Relaxed structures from a DFT study of these cases:
- a 2-atom Nb cluster on bare AlN(10-10)
- a single Nb adatom on bare AlN(10-10)
- a 3-atom Nb cluster on bare AlN(10-10)
- a 4-atom Nb cluster on bare AlN(10-10)

They can include metastable forms and reference structures, such as a clean host or a free molecule. Learned potentials proposed many of the starting structures, and made any amorphous part.

A slab (Al48N48Nb, net moment 3 μB), relaxed in r2SCAN+rVV10 with the first 48 atoms held:
97
Lattice="10.556 0 0 -4.6852 8.7729 0 0 0 27.4" pbc="T T F"
N 8.3 0.931 2
N 0.482 2.393 2
N 3.22 3.856 2
N 5.958 5.318 2
N -1.861 6.78 2
N 0.877 8.242 2
Al 1.306 0.851 2.201
Al 4.044 2.313 2.201
Al 6.782 3.775 2.201
Al -1.037 5.237 2.201
Al 1.701 6.699 2.201
Al 4.439 8.161 2.201
Al 6.656 0.716 2.763
N 3.024 0.928 2.84
Al -1.162 2.178 2.763
N 5.762 2.39 2.84
Al 1.576 3.64 2.763
N -2.057 3.853 2.84
Al 4.313 5.102 2.763
N 0.681 5.315 2.84
Al -3.505 6.564 2.763
N 3.419 6.777 2.84
Al -0.767 8.026 2.763
N -4.399 8.239 2.84
N 6.92 0.221 4.64
N -0.898 1.683 4.64
N 1.84 3.146 4.64
N 4.577 4.608 4.64
N -3.241 6.07 4.64
N -0.503 7.532 4.64
Al -0.01 0.019 4.68
Al 2.728 1.482 4.68
Al 5.466 2.944 4.68
Al -2.352 4.406 4.68
Al 0.386 5.868 4.68
Al 3.124 7.33 4.68
Al 5.277 0.003 5.512
N 1.644 0.218 5.535
Al 8.015 1.465 5.512
N 4.381 1.681 5.535
Al 0.197 2.927 5.512
N 7.119 3.143 5.535
Al 2.935 4.389 5.512
N -0.699 4.605 5.535
Al 5.672 5.852 5.512
N 2.039 6.067 5.535
Al -2.146 7.314 5.512
N 4.776 7.529 5.535
N 8.298 0.955 7.306
Al 4.093 2.193 7.326
N 0.461 2.41 7.343
Al 6.854 3.668 7.326
N 3.201 3.868 7.321
N 5.957 5.34 7.321
Al 1.752 6.585 7.341
N -1.863 6.807 7.343
Al 4.506 8.055 7.342
N 0.859 8.256 7.306
Al 1.376 0.737 7.362
Al -0.981 5.116 7.362
Al 4.285 5.154 8.142
Al 6.648 0.73 8.158
Al 9.356 2.191 8.224
N 5.752 2.408 8.161
Al 1.549 3.673 8.193
N 0.66 5.34 8.232
Al -3.518 6.605 8.193
N 3.408 6.797 8.183
Al -0.757 8.065 8.223
N -4.409 8.27 8.232
N 3.031 0.963 8.253
N 8.467 3.865 8.253
N 6.944 0.177 9.899
Al 5.464 2.947 9.915
N 1.858 3.112 10.045
N 4.581 4.599 9.967
N -3.224 6.037 10.044
Al 3.14 7.3 10.046
Al 0.008 0.003 10.115
Al 2.775 1.444 10.124
N 9.623 1.661 10.076
Al 8.209 4.347 10.124
Al 0.389 5.844 10.115
N -0.466 7.548 10.074
Al 0.127 3.029 10.684
Al 2.873 4.517 10.656
Al 5.601 5.973 10.655
Al -2.191 7.429 10.683
N 2.051 6.058 10.838
N 4.777 7.513 10.838
Al 5.373 0.043 10.883
N 1.668 0.205 10.878
Al 7.928 1.408 10.884
N 4.458 1.72 10.918
N 7.042 3.103 10.919
N -0.701 4.577 10.878
Nb 5.869 2.194 12.464

A slab (Al48N48Nb, net moment 3 μB), relaxed in r2SCAN+rVV10 with the first 48 atoms held:
97
Lattice="10.556 0 0 -4.6852 8.7729 0 0 0 27.4" pbc="T T F"
N 8.3 0.931 2
N 0.482 2.393 2
N 3.22 3.856 2
N 5.958 5.318 2
N -1.861 6.78 2
N 0.877 8.242 2
Al 1.306 0.851 2.201
Al 4.044 2.313 2.201
Al 6.782 3.775 2.201
Al -1.037 5.237 2.201
Al 1.701 6.699 2.201
Al 4.439 8.161 2.201
Al 6.656 0.716 2.763
N 3.024 0.928 2.84
Al -1.162 2.178 2.763
N 5.762 2.39 2.84
Al 1.576 3.64 2.763
N -2.057 3.853 2.84
Al 4.313 5.102 2.763
N 0.681 5.315 2.84
Al -3.505 6.564 2.763
N 3.419 6.777 2.84
Al -0.767 8.026 2.763
N -4.399 8.239 2.84
N 6.92 0.221 4.64
N -0.898 1.683 4.64
N 1.84 3.146 4.64
N 4.577 4.608 4.64
N -3.241 6.07 4.64
N -0.503 7.532 4.64
Al -0.01 0.019 4.68
Al 2.728 1.482 4.68
Al 5.466 2.944 4.68
Al -2.352 4.406 4.68
Al 0.386 5.868 4.68
Al 3.124 7.33 4.68
Al 5.277 0.003 5.512
N 1.644 0.218 5.535
Al 8.015 1.465 5.512
N 4.381 1.681 5.535
Al 0.197 2.927 5.512
N 7.119 3.143 5.535
Al 2.935 4.389 5.512
N -0.699 4.605 5.535
Al 5.672 5.852 5.512
N 2.039 6.067 5.535
Al -2.146 7.314 5.512
N 4.776 7.529 5.535
Al 1.378 0.743 7.326
N 8.282 0.944 7.321
N 0.482 2.416 7.321
Al 6.832 3.66 7.342
N 3.217 3.882 7.343
Al -0.97 5.131 7.342
N 5.939 5.332 7.306
N -1.862 6.803 7.306
Al 4.488 8.042 7.326
N 0.856 8.259 7.343
Al 4.098 2.192 7.362
Al 1.771 6.586 7.362
Al -1.19 2.231 8.142
Al 6.629 0.749 8.193
N 5.74 2.415 8.232
Al 1.562 3.681 8.193
N -2.068 3.874 8.183
Al 4.323 5.141 8.223
N 0.672 5.346 8.232
Al -3.512 6.578 8.157
Al -0.805 8.04 8.223
N -4.408 8.256 8.162
N 2.991 0.941 8.254
N 3.427 6.811 8.254
Al -0.011 0.022 9.915
N -3.217 6.026 9.899
N 6.938 0.188 10.043
N -0.893 1.675 9.965
N 1.857 3.112 10.043
Al -2.336 4.375 10.048
Al 2.735 1.423 10.124
Al 5.471 2.919 10.115
N 4.615 4.623 10.075
Al 0.403 5.85 10.115
Al 3.168 7.293 10.124
N -0.537 7.509 10.075
Al 5.207 0.104 10.684
Al 7.955 1.591 10.656
Al 0.126 3.047 10.656
Al 2.889 4.504 10.684
N 7.132 3.132 10.839
N -0.698 4.588 10.839
N 1.569 0.179 10.919
N 4.379 1.652 10.878
Al 5.766 5.895 10.88
N 2.064 6.053 10.878
Al -2.234 7.26 10.881
N 4.851 7.569 10.919
Nb -4.297 8.047 12.466

A slab (Al48N48Nb, net moment 3 μB), relaxed in PBEsol with the first 48 atoms held:
97
Lattice="10.556 0 0 -4.6852 8.7729 0 0 0 27.4" pbc="T T F"
N 8.3 0.931 2
N 0.482 2.393 2
N 3.22 3.856 2
N 5.958 5.318 2
N -1.861 6.78 2
N 0.877 8.242 2
Al 1.306 0.851 2.201
Al 4.044 2.313 2.201
Al 6.782 3.775 2.201
Al -1.037 5.237 2.201
Al 1.701 6.699 2.201
Al 4.439 8.161 2.201
Al 6.656 0.716 2.763
N 3.024 0.928 2.84
Al -1.162 2.178 2.763
N 5.762 2.39 2.84
Al 1.576 3.64 2.763
N -2.057 3.853 2.84
Al 4.313 5.102 2.763
N 0.681 5.315 2.84
Al -3.505 6.564 2.763
N 3.419 6.777 2.84
Al -0.767 8.026 2.763
N -4.399 8.239 2.84
N 6.92 0.221 4.64
N -0.898 1.683 4.64
N 1.84 3.146 4.64
N 4.577 4.608 4.64
N -3.241 6.07 4.64
N -0.503 7.532 4.64
Al -0.01 0.019 4.68
Al 2.728 1.482 4.68
Al 5.466 2.944 4.68
Al -2.352 4.406 4.68
Al 0.386 5.868 4.68
Al 3.124 7.33 4.68
Al 5.277 0.003 5.512
N 1.644 0.218 5.535
Al 8.015 1.465 5.512
N 4.381 1.681 5.535
Al 0.197 2.927 5.512
N 7.119 3.143 5.535
Al 2.935 4.389 5.512
N -0.699 4.605 5.535
Al 5.672 5.852 5.512
N 2.039 6.067 5.535
Al -2.146 7.314 5.512
N 4.776 7.529 5.535
Al 1.379 0.744 7.33
N 8.28 0.945 7.325
N 0.482 2.417 7.325
Al 6.831 3.659 7.346
N 3.216 3.884 7.349
Al -0.968 5.132 7.346
N 5.937 5.332 7.309
N -1.862 6.805 7.309
Al 4.487 8.041 7.331
N 0.855 8.261 7.349
Al 4.098 2.19 7.369
Al 1.773 6.586 7.369
Al -1.191 2.232 8.15
Al 6.631 0.748 8.209
N 5.739 2.417 8.247
Al 1.562 3.679 8.209
N -2.07 3.877 8.192
Al 4.325 5.139 8.238
N 0.671 5.349 8.247
Al -3.51 6.575 8.167
Al -0.804 8.037 8.238
N -4.407 8.254 8.171
N 2.988 0.942 8.27
N 3.428 6.814 8.27
Al -0.015 0.029 9.918
N -3.216 6.024 9.907
N -0.897 1.681 9.972
N 6.942 0.187 10.061
Al 2.738 1.419 10.14
Al 5.47 2.918 10.13
N 1.856 3.108 10.061
Al -2.334 4.372 10.056
N 4.616 4.626 10.091
Al 0.405 5.85 10.13
Al 3.17 7.288 10.14
N -0.54 7.51 10.091
Al 5.207 0.105 10.702
Al 7.955 1.596 10.685
Al 0.122 3.05 10.685
Al 2.889 4.505 10.701
N 4.377 1.658 10.913
N 7.127 3.144 10.873
N -0.704 4.599 10.873
Al 5.785 5.873 10.922
N 2.06 6.058 10.913
Al -2.227 7.232 10.922
N 1.563 0.182 10.961
N 4.852 7.575 10.961
Nb -4.308 8.068 12.426

A slab (Al48N48Nb, net moment 3 μB), relaxed in rev-vdW-DF2 with the first 48 atoms held:
97
Lattice="10.556 0 0 -4.6852 8.7729 0 0 0 27.4" pbc="T T F"
N 8.3 0.931 2
N 0.482 2.393 2
N 3.22 3.856 2
N 5.958 5.318 2
N -1.861 6.78 2
N 0.877 8.242 2
Al 1.306 0.851 2.201
Al 4.044 2.313 2.201
Al 6.782 3.775 2.201
Al -1.037 5.237 2.201
Al 1.701 6.699 2.201
Al 4.439 8.161 2.201
Al 6.656 0.716 2.763
N 3.024 0.928 2.84
Al -1.162 2.178 2.763
N 5.762 2.39 2.84
Al 1.576 3.64 2.763
N -2.057 3.853 2.84
Al 4.313 5.102 2.763
N 0.681 5.315 2.84
Al -3.505 6.564 2.763
N 3.419 6.777 2.84
Al -0.767 8.026 2.763
N -4.399 8.239 2.84
N 6.92 0.221 4.64
N -0.898 1.683 4.64
N 1.84 3.146 4.64
N 4.577 4.608 4.64
N -3.241 6.07 4.64
N -0.503 7.532 4.64
Al -0.01 0.019 4.68
Al 2.728 1.482 4.68
Al 5.466 2.944 4.68
Al -2.352 4.406 4.68
Al 0.386 5.868 4.68
Al 3.124 7.33 4.68
Al 5.277 0.003 5.512
N 1.644 0.218 5.535
Al 8.015 1.465 5.512
N 4.381 1.681 5.535
Al 0.197 2.927 5.512
N 7.119 3.143 5.535
Al 2.935 4.389 5.512
N -0.699 4.605 5.535
Al 5.672 5.852 5.512
N 2.039 6.067 5.535
Al -2.146 7.314 5.512
N 4.776 7.529 5.535
Al 1.379 0.743 7.337
N 8.281 0.945 7.331
N 0.481 2.417 7.331
N 5.937 5.333 7.316
N -1.863 6.805 7.316
Al 4.488 8.04 7.338
Al 4.098 2.19 7.375
Al 6.832 3.659 7.353
N 3.216 3.883 7.354
Al -0.968 5.131 7.353
Al 1.772 6.585 7.374
N 0.856 8.261 7.354
Al 6.632 0.747 8.219
Al -1.19 2.229 8.165
Al 1.563 3.678 8.219
N -2.069 3.876 8.205
Al 4.323 5.138 8.248
Al -3.51 6.575 8.183
Al -0.803 8.038 8.248
N -4.408 8.255 8.185
N 2.989 0.942 8.282
N 5.739 2.417 8.259
N 0.672 5.348 8.259
N 3.427 6.814 8.282
Al -0.012 0.024 9.942
N -3.219 6.029 9.933
N -0.895 1.677 9.994
N 6.942 0.188 10.078
Al 5.469 2.917 10.148
N 1.855 3.108 10.078
Al -2.336 4.376 10.074
N 4.613 4.622 10.104
Al 0.406 5.851 10.148
N -0.535 7.51 10.104
Al 2.736 1.419 10.16
Al 3.171 7.289 10.16
Al 5.212 0.099 10.739
Al 7.957 1.592 10.716
Al 0.124 3.046 10.716
Al 2.891 4.497 10.739
N 4.378 1.654 10.931
N 7.128 3.142 10.888
N -0.703 4.597 10.888
Al 5.777 5.869 10.948
N 2.062 6.055 10.931
Al -2.218 7.237 10.948
N 1.565 0.177 10.977
N 4.855 7.571 10.977
Nb -4.302 8.056 12.48

A slab (Al48N48Nb2), relaxed in r2SCAN+rVV10 with the first 48 atoms held:
98
Lattice="10.556 0 0 -4.6852 8.7729 0 0 0 27.4" pbc="T T F"
N 8.3 0.931 2
N 0.482 2.393 2
N 3.22 3.856 2
N 5.958 5.318 2
N -1.861 6.78 2
N 0.877 8.242 2
Al 1.306 0.851 2.201
Al 4.044 2.313 2.201
Al 6.782 3.775 2.201
Al -1.037 5.237 2.201
Al 1.701 6.699 2.201
Al 4.439 8.161 2.201
Al 6.656 0.716 2.763
N 3.024 0.928 2.84
Al -1.162 2.178 2.763
N 5.762 2.39 2.84
Al 1.576 3.64 2.763
N -2.057 3.853 2.84
Al 4.313 5.102 2.763
N 0.681 5.315 2.84
Al -3.505 6.564 2.763
N 3.419 6.777 2.84
Al -0.767 8.026 2.763
N -4.399 8.239 2.84
N 6.92 0.221 4.64
N -0.898 1.683 4.64
N 1.84 3.146 4.64
N 4.577 4.608 4.64
N -3.241 6.07 4.64
N -0.503 7.532 4.64
Al -0.01 0.019 4.68
Al 2.728 1.482 4.68
Al 5.466 2.944 4.68
Al -2.352 4.406 4.68
Al 0.386 5.868 4.68
Al 3.124 7.33 4.68
Al 5.277 0.003 5.512
N 1.644 0.218 5.535
Al 8.015 1.465 5.512
N 4.381 1.681 5.535
Al 0.197 2.927 5.512
N 7.119 3.143 5.535
Al 2.935 4.389 5.512
N -0.699 4.605 5.535
Al 5.672 5.852 5.512
N 2.039 6.067 5.535
Al -2.146 7.314 5.512
N 4.776 7.529 5.535
N 8.29 0.953 7.315
Al 4.1 2.2 7.331
N 0.466 2.409 7.342
Al 6.846 3.666 7.33
N 3.207 3.873 7.32
Al -0.977 5.126 7.343
N 5.955 5.338 7.315
Al 1.759 6.585 7.343
N -1.876 6.805 7.338
Al 4.503 8.053 7.344
N 0.86 8.257 7.314
Al 1.371 0.733 7.354
Al 6.643 0.728 8.177
N 3.027 0.957 8.24
Al 9.364 2.189 8.21
N 5.754 2.405 8.194
Al 1.559 3.677 8.187
N 8.484 3.869 8.221
Al 4.298 5.157 8.166
N 0.663 5.338 8.224
Al 7.016 6.603 8.206
N 3.405 6.805 8.195
Al -0.768 8.056 8.209
N -4.415 8.275 8.23
N 6.932 0.175 9.953
Al 5.456 2.933 9.973
N 1.861 3.111 10.041
Al -2.294 4.423 10.042
N 4.586 4.59 9.955
N 7.319 6.05 10.03
N -0.481 7.521 10.05
Al 2.736 1.428 10.083
N 9.624 1.644 10.073
Al 0.406 5.835 10.101
Al 3.167 7.283 10.066
Al 5.868 8.735 10.119
Al 0.132 3.016 10.671
Al 2.897 4.51 10.673
Al -2.204 7.421 10.678
Al 7.923 1.442 10.827
N 7.138 3.128 10.803
N 2.055 6.051 10.844
N 1.658 0.202 10.879
N 4.423 1.681 10.883
N -0.682 4.572 10.869
Al 5.62 5.885 10.873
N 4.79 7.479 10.861
Al 0.655 8.754 10.88
Nb 6.586 3.425 12.722
Nb 5.001 1.796 12.85

A slab (Al48N48Nb2, net moment 2 μB), relaxed in r2SCAN+rVV10 with the first 48 atoms held:
98
Lattice="10.556 0 0 -4.6852 8.7729 0 0 0 27.4" pbc="T T F"
N 8.3 0.931 2
N 0.482 2.393 2
N 3.22 3.856 2
N 5.958 5.318 2
N -1.861 6.78 2
N 0.877 8.242 2
Al 1.306 0.851 2.201
Al 4.044 2.313 2.201
Al 6.782 3.775 2.201
Al -1.037 5.237 2.201
Al 1.701 6.699 2.201
Al 4.439 8.161 2.201
Al 6.656 0.716 2.763
N 3.024 0.928 2.84
Al -1.162 2.178 2.763
N 5.762 2.39 2.84
Al 1.576 3.64 2.763
N -2.057 3.853 2.84
Al 4.313 5.102 2.763
N 0.681 5.315 2.84
Al -3.505 6.564 2.763
N 3.419 6.777 2.84
Al -0.767 8.026 2.763
N -4.399 8.239 2.84
N 6.92 0.221 4.64
N -0.898 1.683 4.64
N 1.84 3.146 4.64
N 4.577 4.608 4.64
N -3.241 6.07 4.64
N -0.503 7.532 4.64
Al -0.01 0.019 4.68
Al 2.728 1.482 4.68
Al 5.466 2.944 4.68
Al -2.352 4.406 4.68
Al 0.386 5.868 4.68
Al 3.124 7.33 4.68
Al 5.277 0.003 5.512
N 1.644 0.218 5.535
Al 8.015 1.465 5.512
N 4.381 1.681 5.535
Al 0.197 2.927 5.512
N 7.119 3.143 5.535
Al 2.935 4.389 5.512
N -0.699 4.605 5.535
Al 5.672 5.852 5.512
N 2.039 6.067 5.535
Al -2.146 7.314 5.512
N 4.776 7.529 5.535
Al 1.373 0.749 7.338
N 8.288 0.953 7.319
N 0.47 2.415 7.319
Al 6.838 3.653 7.333
N 3.206 3.876 7.328
Al -0.966 5.122 7.333
N 5.944 5.329 7.319
N -1.863 6.797 7.319
Al 4.487 8.049 7.338
N 0.868 8.265 7.328
Al 4.109 2.2 7.361
Al 1.758 6.582 7.36
Al -3.526 6.604 8.142
Al 6.647 0.755 8.198
N 3.01 0.952 8.235
Al -1.17 2.193 8.215
N 5.76 2.429 8.248
Al 1.548 3.669 8.198
N -2.066 3.87 8.189
Al 4.293 5.135 8.185
N 0.65 5.338 8.247
N 3.406 6.802 8.234
Al -0.782 8.062 8.185
N -4.407 8.254 8.176
N 6.907 0.205 10.008
N -0.869 1.629 9.991
N 1.86 3.147 10.008
Al -2.352 4.407 9.963
N 4.601 4.592 10.037
N -3.241 6.07 9.974
N -0.503 7.504 10.037
Al -4.673 8.751 10.006
Al 2.743 1.472 10.116
Al 5.508 2.921 10.125
Al 0.382 5.82 10.125
Al 3.123 7.313 10.116
Al 5.211 0.118 10.674
Al 2.876 4.508 10.675
Al 5.614 5.983 10.656
Al -2.222 7.436 10.656
N 1.628 0.206 10.87
Al 7.957 1.492 10.855
N 4.401 1.674 10.876
Al 0.207 2.99 10.856
N 7.183 3.189 10.916
N -0.773 4.578 10.916
N 2.034 6.047 10.876
N 4.795 7.535 10.87
Nb -0.719 1.348 12.593
Nb -1.827 3.421 12.562

A slab (Al48N48Nb2, net moment 2 μB), relaxed in r2SCAN+rVV10 with the first 48 atoms held:
98
Lattice="10.556 0 0 -4.6852 8.7729 0 0 0 27.4" pbc="T T F"
N 8.3 0.931 2
N 0.482 2.393 2
N 3.22 3.856 2
N 5.958 5.318 2
N -1.861 6.78 2
N 0.877 8.242 2
Al 1.306 0.851 2.201
Al 4.044 2.313 2.201
Al 6.782 3.775 2.201
Al -1.037 5.237 2.201
Al 1.701 6.699 2.201
Al 4.439 8.161 2.201
Al 6.656 0.716 2.763
N 3.024 0.928 2.84
Al -1.162 2.178 2.763
N 5.762 2.39 2.84
Al 1.576 3.64 2.763
N -2.057 3.853 2.84
Al 4.313 5.102 2.763
N 0.681 5.315 2.84
Al -3.505 6.564 2.763
N 3.419 6.777 2.84
Al -0.767 8.026 2.763
N -4.399 8.239 2.84
N 6.92 0.221 4.64
N -0.898 1.683 4.64
N 1.84 3.146 4.64
N 4.577 4.608 4.64
N -3.241 6.07 4.64
N -0.503 7.532 4.64
Al -0.01 0.019 4.68
Al 2.728 1.482 4.68
Al 5.466 2.944 4.68
Al -2.352 4.406 4.68
Al 0.386 5.868 4.68
Al 3.124 7.33 4.68
Al 5.277 0.003 5.512
N 1.644 0.218 5.535
Al 8.015 1.465 5.512
N 4.381 1.681 5.535
Al 0.197 2.927 5.512
N 7.119 3.143 5.535
Al 2.935 4.389 5.512
N -0.699 4.605 5.535
Al 5.672 5.852 5.512
N 2.039 6.067 5.535
Al -2.146 7.314 5.512
N 4.776 7.529 5.535
Al 1.341 0.733 7.319
N 8.275 0.952 7.34
Al 4.122 2.219 7.319
N 0.461 2.414 7.32
N 3.214 3.884 7.32
Al -0.985 5.116 7.333
N 5.954 5.35 7.34
Al 1.773 6.588 7.333
N -1.874 6.785 7.309
N 0.881 8.256 7.309
Al 6.846 3.664 7.37
Al 4.495 8.046 7.37
N 3.027 0.923 8.097
Al -0.777 8.045 8.136
Al 6.618 0.734 8.222
Al 9.369 2.217 8.201
N 5.741 2.412 8.246
Al 1.563 3.663 8.194
Al 4.295 5.145 8.201
N 0.671 5.334 8.19
Al -3.499 6.606 8.222
N -4.406 8.268 8.246
N -2.061 3.899 8.265
N 3.383 6.807 8.265
Al 2.777 1.39 9.854
N -0.518 7.561 9.939
N 9.623 1.656 10.009
N 1.89 3.052 9.952
N 4.62 4.621 10.009
Al 0.368 5.901 9.959
Al 10.552 0.004 10.12
N 6.859 0.194 10.093
Al 5.475 2.93 10.12
N -3.184 6.105 10.093
Al -2.309 4.405 10.152
Al 3.1 7.294 10.152
Al 7.924 1.574 10.688
Al 5.633 5.987 10.688
Al 0.147 2.928 10.804
Al 2.962 4.432 10.804
Al 5.139 0.089 10.864
N 1.672 0.309 10.884
N 4.29 1.707 10.884
N 7.133 3.143 10.885
N -0.595 4.629 10.912
N 1.961 5.994 10.911
Al -2.141 7.476 10.862
N 4.768 7.518 10.885
Nb 2.235 2.407 12.249
Nb 0.966 4.782 12.506

A slab (Al48N48Nb2, net moment 2 μB), relaxed in PBEsol with the first 48 atoms held:
98
Lattice="10.556 0 0 -4.6852 8.7729 0 0 0 27.4" pbc="T T F"
N 8.3 0.931 2
N 0.482 2.393 2
N 3.22 3.856 2
N 5.958 5.318 2
N -1.861 6.78 2
N 0.877 8.242 2
Al 1.306 0.851 2.201
Al 4.044 2.313 2.201
Al 6.782 3.775 2.201
Al -1.037 5.237 2.201
Al 1.701 6.699 2.201
Al 4.439 8.161 2.201
Al 6.656 0.716 2.763
N 3.024 0.928 2.84
Al -1.162 2.178 2.763
N 5.762 2.39 2.84
Al 1.576 3.64 2.763
N -2.057 3.853 2.84
Al 4.313 5.102 2.763
N 0.681 5.315 2.84
Al -3.505 6.564 2.763
N 3.419 6.777 2.84
Al -0.767 8.026 2.763
N -4.399 8.239 2.84
N 6.92 0.221 4.64
N -0.898 1.683 4.64
N 1.84 3.146 4.64
N 4.577 4.608 4.64
N -3.241 6.07 4.64
N -0.503 7.532 4.64
Al -0.01 0.019 4.68
Al 2.728 1.482 4.68
Al 5.466 2.944 4.68
Al -2.352 4.406 4.68
Al 0.386 5.868 4.68
Al 3.124 7.33 4.68
Al 5.277 0.003 5.512
N 1.644 0.218 5.535
Al 8.015 1.465 5.512
N 4.381 1.681 5.535
Al 0.197 2.927 5.512
N 7.119 3.143 5.535
Al 2.935 4.389 5.512
N -0.699 4.605 5.535
Al 5.672 5.852 5.512
N 2.039 6.067 5.535
Al -2.146 7.314 5.512
N 4.776 7.529 5.535
Al 1.373 0.747 7.347
N 8.287 0.953 7.321
N 0.472 2.417 7.321
Al 6.836 3.653 7.335
N 3.204 3.876 7.334
Al -0.966 5.123 7.336
N 5.942 5.331 7.323
N -1.864 6.8 7.323
Al 4.488 8.049 7.347
N 0.869 8.266 7.334
Al 4.111 2.198 7.367
Al 1.759 6.58 7.367
Al 6.652 0.753 8.213
N 3.011 0.954 8.249
Al -1.169 2.19 8.218
Al 1.547 3.664 8.213
N -2.066 3.869 8.193
Al 4.292 5.133 8.198
Al -3.53 6.612 8.152
N 3.404 6.802 8.249
Al -0.781 8.06 8.198
N -4.412 8.262 8.199
N 5.762 2.429 8.262
N 0.649 5.335 8.262
N 6.916 0.207 10.03
N -0.875 1.64 9.995
N 1.854 3.141 10.03
Al -2.355 4.411 9.959
N -3.24 6.069 9.979
Al 2.749 1.467 10.131
Al 5.516 2.914 10.137
N 4.604 4.584 10.051
Al 0.383 5.81 10.136
Al 3.123 7.305 10.131
N -0.498 7.496 10.051
Al -4.678 8.76 10.052
Al 5.214 0.117 10.689
Al 2.875 4.505 10.69
Al 5.614 5.983 10.669
Al -2.222 7.436 10.669
N 1.634 0.21 10.9
Al 7.98 1.481 10.892
N 4.405 1.678 10.91
Al 0.203 2.965 10.892
N 2.028 6.046 10.911
N 4.788 7.532 10.9
N 7.19 3.195 10.95
N -0.781 4.575 10.951
Nb -1.866 3.495 12.535
Nb -0.782 1.467 12.756

A slab (Al48N48Nb2, net moment 2 μB), relaxed in rev-vdW-DF2 with the first 48 atoms held:
98
Lattice="10.556 0 0 -4.6852 8.7729 0 0 0 27.4" pbc="T T F"
N 8.3 0.931 2
N 0.482 2.393 2
N 3.22 3.856 2
N 5.958 5.318 2
N -1.861 6.78 2
N 0.877 8.242 2
Al 1.306 0.851 2.201
Al 4.044 2.313 2.201
Al 6.782 3.775 2.201
Al -1.037 5.237 2.201
Al 1.701 6.699 2.201
Al 4.439 8.161 2.201
Al 6.656 0.716 2.763
N 3.024 0.928 2.84
Al -1.162 2.178 2.763
N 5.762 2.39 2.84
Al 1.576 3.64 2.763
N -2.057 3.853 2.84
Al 4.313 5.102 2.763
N 0.681 5.315 2.84
Al -3.505 6.564 2.763
N 3.419 6.777 2.84
Al -0.767 8.026 2.763
N -4.399 8.239 2.84
N 6.92 0.221 4.64
N -0.898 1.683 4.64
N 1.84 3.146 4.64
N 4.577 4.608 4.64
N -3.241 6.07 4.64
N -0.503 7.532 4.64
Al -0.01 0.019 4.68
Al 2.728 1.482 4.68
Al 5.466 2.944 4.68
Al -2.352 4.406 4.68
Al 0.386 5.868 4.68
Al 3.124 7.33 4.68
Al 5.277 0.003 5.512
N 1.644 0.218 5.535
Al 8.015 1.465 5.512
N 4.381 1.681 5.535
Al 0.197 2.927 5.512
N 7.119 3.143 5.535
Al 2.935 4.389 5.512
N -0.699 4.605 5.535
Al 5.672 5.852 5.512
N 2.039 6.067 5.535
Al -2.146 7.314 5.512
N 4.776 7.529 5.535
N 8.284 0.95 7.321
N 0.476 2.418 7.321
Al 6.833 3.653 7.339
N 3.201 3.874 7.346
Al -0.964 5.126 7.339
N 5.94 5.332 7.33
N -1.863 6.802 7.33
N 0.872 8.268 7.346
Al 1.373 0.745 7.354
Al 4.114 2.198 7.375
Al 1.758 6.577 7.374
Al 4.489 8.047 7.354
Al 6.66 0.751 8.238
Al -1.169 2.191 8.207
Al 1.544 3.656 8.238
N -2.066 3.871 8.193
Al 4.291 5.13 8.214
Al -3.531 6.613 8.164
Al -0.778 8.061 8.214
N -4.412 8.263 8.213
N 3.014 0.956 8.261
N 5.767 2.428 8.278
N 0.648 5.331 8.278
N 3.401 6.801 8.261
N -0.882 1.654 9.972
Al -2.35 4.401 9.96
N -3.236 6.061 9.996
Al 0 0.002 10.075
N 6.934 0.217 10.074
Al 2.751 1.467 10.15
N 1.835 3.131 10.074
N 4.604 4.576 10.074
Al 3.124 7.303 10.15
N -0.492 7.492 10.074
Al 5.522 2.906 10.159
Al 0.386 5.8 10.159
Al 5.227 0.107 10.734
Al 2.876 4.489 10.734
Al 5.616 5.979 10.696
Al -2.221 7.431 10.696
N 1.637 0.207 10.904
N 4.409 1.671 10.932
N 2.032 6.038 10.932
N 4.79 7.528 10.904
Al 8.044 1.472 10.952
Al 0.175 2.907 10.952
N 7.204 3.181 10.969
N -0.779 4.555 10.968
Nb -1.92 3.596 12.574
Nb -0.864 1.62 13.101
